substitutional Al at the Si site near the interface between SiO2 and the polar faces of 4H-SiC, 3-C, 1-O bonded site 0.6 Å into 4H-SiC from interface 1, Si face (0001) against SiO2 by HISS (remark: one site in one model; the same calculation in HSE06 missed its lab check) -> E(0/-1) − EV in terms of the 4H-SiC valence band edge 0.43 eV
interstitial C near the interface of Al2O3 on 4H-SiC(0001), 3.6 Å into the 4H-SiC from interface 2, the C face, (000-1), of 4H-SiC against Al2O3, bonded to 1 C + 3 Si at charge +2, bonded to 1 C + 3 Si at charge -2 by r2SCAN meta-GGA (remark: one site in one model; includes a wider rearrangement of the stack; not converged with the cell's size; the same calculation in HSE06 missed its lab check) -> E(-1/-2) − EV in terms of the 4H-SiC valence band edge 2.01 eV